| Compound | Space group | System | Functional | Remark | Result |
|---|---|---|---|---|---|
| Ir(111)-(2×2) with 0.25 ML of O in fcc sites | - | F atom (bonded to Ir of the surface; one of 3 alike) of reacted ClF3 (split into Cl (on Ir) and 3 × F (on Ir)), adsorption density 0.98 nm⁻² | PBEsol ΔSCF on r2SCAN+rVV10 geometries | not checked against measurements; other products may be lower | core-level F 1s binding-energy shift (relative to F bonded to Cl in gaseous ClF3, a mean over 3 such atoms, after adding the adsorbate-free surface's work function) -5.37 eV |
| monoclinic HfO$_2$ | P2$_1$/c | pair made of Lu on the Hf site and Ta on the Hf site, charge -1, spin 1/2, about C1 symmetry, nucleus: Hf with 7 O at 2.01 to 2.27 Å, 3.39 Å from the atom with the most spin | DFT-HSE06 | hardly checked against measurements for such a metal; the isotropic part lacks core polarization | isotropic ¹⁷⁷Hf hyperfine coupling a 4.77 MHz; axial ¹⁷⁷Hf hyperfine coupling b (A∥ = a + 2b) 0.59 MHz |
| amorphous Ga-Zn oxide (Ga:Zn = 2:1) | - | O atom (bonded to 2 Ga and 1 Zn; to 3 Ga and 1 Zn without the defect; 2.59 Å from the defect) at an O vacancy holding two H (charge +2; as one H on metal and a hydroxyl; the missing O was bonded to 2 Ga and 1 Zn; nearest metals Ga at 1.7 Å, Zn at 2.0 Å, Ga at 2.5 Å, Zn at 2.9 Å and Ga at 3.1 Å) | DFT-r2SCAN | such values missed their lab check; a learned potential made the glass; includes a lasting rearrangement of the glass | quadrupole coupling C_Q of ¹⁷O 5.29 MHz; field-gradient asymmetry η 0.29 |
| TiBr$_4$* → TiBr$_3$* + Br* on Al$_3$Ti(110), Al-terminated, 3.6 CH$_3$CH(CH$_2$)CH$_3$ nm⁻² precoverage | - | A = 1.4 nm² | harmonic transition-state theory on r2SCAN+rVV10//rev-vdW-DF2 | the same calculation in rev-vdW-DF2 missed its lab check on clean surfaces' barriers; the program warned about an electronic state; an adsorbed state may be short-lived; the layer rearranges into a higher form than its reference, and a lower one may exist; may be too fast, as any rise to the separated fragments isn't counted | log10 of the forward rate constant in s⁻¹ (200 °C) 4.0; log10 of the forward rate constant in s⁻¹ (300 °C) 5.3; log10 of the forward rate constant in s⁻¹ (400 °C) 6.2 |
| fluorinated w-ZnO(10-10) (11.9 F/nm²) | - | ligand transfer F* + SiI4 → I* + SiFI3, which hands I to a top Zn atom (originally bonded to 4 F and 1 O), cell area 1.34 nm² | transition-state theory on HSE06-D3(BJ)//r2SCAN+rVV10 | r2SCAN+rVV10 missed its lab check on barriers; the surface is metastable, as it has a lower form | log10 of the rate of crossing the barrier in s⁻¹ (from the gas at 1 Torr, per free site, 250 °C) 4.3; log10 of the rate of crossing the barrier in s⁻¹ (from the gas at 1 Torr, per free site, 350 °C) 3.6; log10 of the rate constant of crossing the barrier in s⁻¹ (from the adsorbed state, 150 °C) 8.7; log10 of the rate constant of crossing the barrier in s⁻¹ (from the adsorbed state, 250 °C) 9.4; log10 of the rate constant of crossing the barrier in s⁻¹ (from the adsorbed state, 350 °C) 9.8 |
| NH$_2$O⁻-mediated aqueous scission of the edge Si-H bond of Si(OH)-H in a 10-atom silicon cage capped with H in (100)-face fashion | - | 3 additional explicit water molecules, 1 M etchant, associative mechanism | ωB97M-V/C-PCM//B3LYP-D4 | this method missed its lab check | Gibbs energy of the reactant complex relative to the separated reactants (25 °C) -28.2 kJ/mol; Gibbs energy of the first transition state relative to the separated reactants (Si-O forms and H transfer, 25 °C) 16.1 kJ/mol; Gibbs energy of the intermediate relative to the separated reactants (adduct, 25 °C) -18.0 kJ/mol; Gibbs energy of the second transition state relative to the separated reactants (Si-H breaks and 2 H transfers, 25 °C) 25.7 kJ/mol; Gibbs energy of the product complex relative to the separated reactants (25 °C) -100.1 kJ/mol |
| bare Rh(111) | - | surface Rh atom (bonded to H and 9 Rh; level with the adsorbate-free surface's top heavy atom; one of 2 alike) beside the adsorbed product of the step OMe* → H2C=O* + H* (earlier: OMe is adsorbed alone), coverage 1.01 per nm² | r2SCAN ΔSCF on r2SCAN+rVV10 geometries | the product may have lower forms | core-level Rh 3d5/2 binding energy (from the Fermi level, calibrated to one measured line) 306.81 eV; core-level Rh 3d5/2 binding-energy shift (relative to the substrate's own line) -0.41 eV; initial-state part of the Rh 3d5/2 shift (relative to the substrate's own line) -0.46 eV; final-state (screening) part of the Rh 3d5/2 shift (relative to the substrate's own line) 0.05 eV |
| Hf$_2$Si$_2$O$_5$N$_2$ glass | - | reaction Si-N + H2 → Si-H + H-N of one molecule with one Si-N bond, at one 1.68 Å bond picked as typical, with the attacked Si bonded to 2 O and 2 N, and the leaving N to 2 Si and 1 Hf at angles of 126° and 134° to the bond, at the transition state | r2SCAN+rVV10 | a learned potential made the glass; the attacked bond doesn't fully break; a higher saddle may lie on the way | imaginary wavenumber with the rest of the glass held still 862 cm-1; distance from the attacked Si to the leaving N 1.82 Å; distance from the attacked Si to the molecule's attacking H 1.62 Å; distance from the molecule's attacking H to the transferred H 1.17 Å; distance from the leaving N to the transferred H 1.19 Å |
| a bilayer of SnSSe (Se-Sn-S from the bottom) on GaSe sliding from AbbA BaC to AbbA CbA stacking | - | sites lettered from the bottom, anions in capitals, strained to a common lattice | DFT (LDA) | not checked against measurements; the LDA lacks long-range dispersion | interlayer binding energy (in AbbA CbA stacking) 10.51 meV/Å² |
| amorphous Ga-Zn oxide (Ga:Zn = 1:2) | - | O atom (bonded to 2 Ga and 2 Zn; 3.05 Å from the defect) at an O vacancy (charge 0; the missing O was bonded to 1 Ga and 2 Zn; nearest metals Ga at 1.5 Å, Zn at 1.5 Å, Zn at 2.1 Å, Ga at 3.2 Å and Zn at 3.4 Å) | DFT-r2SCAN | not checked against measurements; a learned potential made the glass; with the core hole its sign may differ | initial-state O 1s binding-energy shift (relative to its element's mean in the defect-free film) -0.17 eV; initial-state O 1s binding-energy shift (relative to the same atom without the defect) -0.23 eV |
| the transition state of the gas-phase oxidative addition RhCl(CO)2 + GeH4 → RhH(GeH3)Cl(CO)2 | - | singlet path, step 2 of 2 | ωB97X-D3(BJ) | - | Ge-H distance (bond that the reaction breaks) 1.99 Å; Ge-H Mayer bond order (bond that the reaction breaks) 0.24; Rh-Ge distance (bond that the reaction forms) 2.42 Å; Rh-Ge Mayer bond order (bond that the reaction forms) 0.71; Rh-H distance (bond that the reaction forms) 1.60 Å; Rh-H Mayer bond order (bond that the reaction forms) 0.69 |
| clean Si(111) 2×2 surface with Si adatoms | - | reaction GeH3Cl(g) → GeH3* + Cl* (dissociative adsorption; GeH3 goes to the Si rest atom and Cl to the Si adatom) at an adatom and the nearest rest atom (bare Si and bare Si), surface supercell of 1.54 nm² | transition-state theory on rev-vdW-DF2//r2SCAN+rVV10 | r2SCAN+rVV10 missed its lab check on barriers | log10 of the rate of crossing the barrier in s⁻¹ (from the gas at 1 Torr, per free site, 400 °C) 1.5; log10 of the rate of crossing the barrier in s⁻¹ (from the gas at 1 Torr, per free site, 600 °C) 1.7; log10 of the rate of crossing the barrier in s⁻¹ (from the gas at 1 Torr, per free site, 800 °C) 2.0; log10 of the rate of crossing the barrier in s⁻¹ (from the gas at 1 Torr, per free site, 1000 °C) 2.1; log10 of the rate constant of crossing the barrier in s⁻¹ (from the adsorbed state, 400 °C) 9.5; log10 of the rate constant of crossing the barrier in s⁻¹ (from the adsorbed state, 600 °C) 10.2 |
| SiH$_2$Cl/Si-terminated NiSi$_2$(111) with an Cl precoverage of 8.7 nm⁻² | - | A = 1.15 nm² | r2SCAN+rVV10//rev-vdW-DF2 | the same calculation in rev-vdW-DF2 missed its lab check on clean surfaces; the surface itself rearranges; the layer rearranges into a higher form than its reference, and a lower one may exist | formation energy (against SiH4(g), HCl(g) and H2(g)) -0.10 eV; change in adsorption energy from the clean surface (positive if weaker) 1.54 eV |
| adsorbed 1,3-cyclohexadiene on Ru(0001) at a C$_2$H$_5$ precoverage of 4.9 nm⁻² | - | 1.02 nm² cell, chd: 1,3-cyclohexadiene | optB88-vdW//rev-vdW-DF2 | the same calculation in rev-vdW-DF2 missed its lab check on clean surfaces; the layer has a lower arrangement that the search missed; the search may have missed a lower arrangement of the layer | adsorption energy (negative if bound) -0.83 eV; change in adsorption energy from the clean surface (positive if weaker) 1.46 eV |
| out-diffusion of hydrogen at the (111) face of palladium | - | 6 H adatoms per cell (10.1 per nm²), the least tightly bound one going from its lowest-energy absorbed state 2.15–4.3 Å deep to the lowest-energy one up to 2.15 Å deep, the rest staying on the surface | RPBE on rescaled rev-vdW-DF2 geometries | not checked against measurements | overall barrier (without zero-point energy) 0.12 eV |
| rhombohedral Sb$_2$Te$_3$ | R-3m | Pt on the Sb site, chemical potentials referenced to the elemental phases | DFT-HSE06 | an unsure finite-size correction; a lower state may be missing; a hybrid suits this metal reservoir poorly; not checked against measurements | formation energy with Fermi level in mid gap -0.23 eV; most stable charge with Fermi level in mid gap -1 e; formation energy with Fermi level at valence band top (charge -1) 0.01 eV |
| TiSi2 | Fddd | C54 structure, axes b < a < c, in uniaxial strain normal to (010), lateral lattice held | RPBE | not checked against measurements; in r2SCAN an instability sets in before the peak | ideal strength in uniaxial strain (first peak of the true stress) 26.3 GPa; engineering tensile strain at the peak stress 21 % |
| interstitially incorporated H close to where the SiO$_2$ film meets the 4H-SiC(11-20) substrate | - | amorphous SiO$_2$ layer, 0.1 Å away from interface 1, bonded to 1 carbon when the charge is +1 and to 2 silicon when it is -1 | HISS | one site in one model; shallow levels aren't counted; its depth differs with its charge | stable charge with the Fermi level at the VBM of 4H-SiC 1 e; stable charge with the Fermi level at the CBM of 4H-SiC -1 e |
| GaN | - | pair made of Cd on the Ga site and a N vacancy, charge +1, spin 1/2, about Cs symmetry, nucleus: N with 4 Ga at 1.90 to 1.97 Å, 3.65 Å from the atom with the most spin, mean of 2 alike | DFT-HSE06 | this charge is never the stable one | net p spin on the atom (in its PAW sphere) 0.021 electrons |
| [Hg(C$_6$H$_5$N$_3$)(H$_2$O)$_5$]²⁺ = [Hg(C$_6$H$_5$N$_3$)(OH)(H$_2$O)$_2$]⁺ + 2 H$_2$O + H⁺ (aqueous) | - | ligand, in any protonation state: benzotriazole | ωB97M-V/SMD//B3LYP-D4 with no outer waters and a literature proton hydration energy | this method missed its lab check; the method's mean absolute error on like measurements is 4.1 log units | pKa at 25 °C -3.4; standard Gibbs energy of reaction at 25 °C -19.6 kJ/mol |
| amorphous In-Zn oxide (In:Zn = 1:5) | - | Zn atom (bonded to 4 O; 3.38 Å from the defect) at an O vacancy (charge 0; the missing O was bonded to 1 In and 3 Zn; nearest metals Zn at 1.3 Å, Zn at 1.5 Å, Zn at 2.1 Å, In at 2.6 Å and In at 3.4 Å) | LAK on r2SCAN geometries | such values missed their lab check; a learned potential made the glass; includes a lasting rearrangement of the glass | quadrupole coupling C_Q of ⁶⁷Zn 13.8 MHz |
| amorphous In-Ga-Zn oxide (In:Ga:Zn = 1:1:4) | - | O atom (neighbours Ga at 1.87 Å (which has 5 O), Zn at 2.02 Å (4 O), Ga at 2.10 Å (5 O), In at 2.25 Å (5 O)), defect-free, quenched sample 6, 1 eV broadening, energy scale calibrated to ZnO's measured peak | r2SCAN with half a core hole | such values missed their lab check; a learned potential made the glass | onset of the O K-edge absorption (where the cross-section reaches 0.25 Mb) 531.98 eV; centroid of the O K-edge absorption (over 528 to 548 eV) 539.34 eV; peak energy of the O K-edge absorption (1st of 2 peaks) 534.3 eV; peak energy of the O K-edge absorption (2nd of 2 peaks) 539.3 eV |
| aqueous oxidation of the Si-P bond of Si(OH)3-PH2 (a cluster model of phosphorus-doped silicon) by H2O2 | - | 3 further explicit waters, etchant at 1 mol/L, a second alternative to the lowest path found, multistep oxidation | PBE0-D3(BJ)/SMD//B3LYP-D4 | this method missed its lab check | Gibbs energy barrier at 25 °C (largest rise from the reactants or any minimum reached first) 96.9 kJ/mol |
| layered hexagonal AlN co-doped with 16.7 cat% Ca and 16.7 cat% Hf, held flat | - | pinned to the wurtzite polymorph's (0001) surface mesh, biaxial in-plane strain of +2%, cation disorder from a single Al$_{32}$Ca$_8$Hf$_8$N$_{48}$ SQS | r2SCAN+rVV10 | - | mean Bader charge of Al 2.50 e; mean Bader charge of Ca 1.38 e; mean Bader charge of Hf 2.32 e; mean Bader charge of N -2.29 e |